Computed values

Q: What does PET-OMAD-S (machine-learned potential) give for In2AsSb in I-42d?
A: The bulk elastic modulus is 47 GPa.

Task: estimate the PET-OMAD-S (machine-learned potential) result for Ag2Ca3Ga in P4/mmm, tetragonal.
Answer: bulk elastic modulus 40 GPa

Task: estimate the PBEsol result for O6TaTi2 in P4_2/mnm, tetragonal.
Answer: bulk elastic modulus 224 GPa

Task: estimate the MACE-MPA-0 (machine-learned potential) result for Y2FeNiGe4 in Amm2.
Answer: bulk elastic modulus 92 GPa

Q: What does PBEsol give for AuCa2Pt in P4/mmm, tetragonal?
A: The bulk elastic modulus is 66 GPa.

Task: estimate the PET-OMat-S (machine-learned potential) result for InNi2SbZr2 in I-42d, tetragonal.
Answer: bulk elastic modulus 108 GPa

Task: estimate the SevenNet-0 (machine-learned potential) result for MgPd2Pt5 in I4/mmm, tetragonal.
Answer: bulk elastic modulus 185 GPa

Task: estimate the SevenNet-l3i5 (machine-learned potential) result for NbPd8 in I4/mmm.
Answer: bulk elastic modulus 187 GPa

Task: estimate the PET-MAD-S 1.6 (machine-learned potential) result for Mo4Rh5Zn in P4/mmm, tetragonal.
Answer: bulk elastic modulus 220 GPa

Task: estimate the PBEsol result for ordered In0.5Ga0.25Al0.25P0.5As0.5 in C2, monoclinic.
Answer: bulk elastic modulus 69 GPa

Q: What does HSE06 give for Ti4N in Pm-3m?
A: The bulk elastic modulus is 175 GPa.

Q: What does PET-OMat-S+D3(BJ) (machine-learned potential) give for Cs2HfBr4ClI in I4mm?
A: The bulk elastic modulus is 11 GPa.

Q: What does PET-OMAD-S (machine-learned potential) give for In5GaNP4As in R3?
A: The bulk elastic modulus is 71 GPa.

Task: estimate the PET-OMat-S (machine-learned potential) result for Br6CaCsIn in P312, trigonal.
Answer: bulk elastic modulus 10 GPa

Q: What does PET-MAD-S 1.6 (machine-learned potential) give for Sc3Pd2Zn in P4/mmm?
A: The bulk elastic modulus is 89 GPa.

Task: estimate the PBEsol result for CuH2K in I-42d, tetragonal.
Answer: bulk elastic modulus 35 GPa

Q: What does PET-MAD-S 1.6 (machine-learned potential) give for ordered Sr0.5Ca0.5Al2Po4 in P422, tetragonal?
A: The bulk elastic modulus is 25 GPa.

Q: What does PBEsol give for Pb3STe3Zn in Amm2, orthorhombic?
A: The bulk elastic modulus is 36 GPa.

Task: estimate the MEAM (force field) result for MnFe3Ni in I4mm.
Answer: bulk elastic modulus 160 GPa

Task: estimate the PBEsol result for BaOSb2Sr3 in I4mm, tetragonal.
Answer: bulk elastic modulus 40 GPa

Task: estimate the PET-MAD-S 1.6+D3(BJ) (machine-learned potential) result for AgAlCd2Te4 in I-42m, tetragonal.
Answer: bulk elastic modulus 44 GPa

Task: estimate the PBEsol result for GaMnNi6 in P-6m2, hexagonal.
Answer: bulk elastic modulus 202 GPa

Task: estimate the PET-OMAD-S (machine-learned potential) result for AsGePZn in I2_12_12_1, orthorhombic.
Answer: bulk elastic modulus 72 GPa

Task: estimate the EAM (force field) result for Ag5MgPd6 in Cmmm, orthorhombic (remark: doubtful: it relaxed to a cell whose proportions differ from the given one's by over 8%).
Answer: bulk elastic modulus 129 GPa

Q: What does PBEsol give for AlGaMgSe3Te in P1, triclinic?
A: The bulk elastic modulus is 34 GPa.

Task: estimate the SevenNet-l3i5+D3(BJ) (machine-learned potential) result for Au2F8Sn in P-1, triclinic.
Answer: bulk elastic modulus 21 GPa

Q: What does MACE-MPA-0 (machine-learned potential) give for Cd2Ga6Hf3Hg in C2/m, monoclinic?
A: The bulk elastic modulus is 97 GPa.

Task: estimate the PBEsol result for Co3Eu2RuSi4 in C222, orthorhombic.
Answer: bulk elastic modulus 128 GPa

Q: What does PBEsol give for Ge2Ru7Si5 in P4/mmm, tetragonal?
A: The bulk elastic modulus is 265 GPa.

Task: estimate the PET-OMat-S (machine-learned potential) result for Sn2Sr3Zn2 in Immm, orthorhombic.
Answer: bulk elastic modulus 33 GPa

Task: estimate the PET-OMAD-S (machine-learned potential) result for Ba2Ga2Ge2PbPt2Sn in C2, monoclinic.
Answer: bulk elastic modulus 69 GPa

Task: estimate the PET-OMat-S (machine-learned potential) result for AgGaLa6 in I4/mmm, tetragonal.
Answer: bulk elastic modulus 31 GPa